First-principles data

CoScTe [F-43m]
functional: r2SCAN meta-GGA
ΔH_f: -0.77 eV per atom